DFT results

hydroxylated monoclinic HfO2(-111), with 2.3 terminal OH and 2.3 bridging OH per nm², Hf atom (in C4H11HfN2; bonded to 2 N and C, and to 2 O of the surface) of the adsorbed product of the step O-Hf(NMe2)3* → O-Hf(NMe2)(NMeCH2)* + HNMe2 (earlier: Hf(NMe2)4 binds at O-H and loses NMe2 as HNMe2), coverage 0.76 per nm² by r²SCAN ΔSCF on r²SCAN+rVV10 geometries (remark: its lab check passed, but had no case like this; its calibration, in a metal, may not carry over; the product may have lower forms; less sure for a transition metal in a compound) → Hf 4f7/2 XPS binding energy referred to the vacuum level of the surface before adsorption and calibrated to a single measured peak 20.46 eV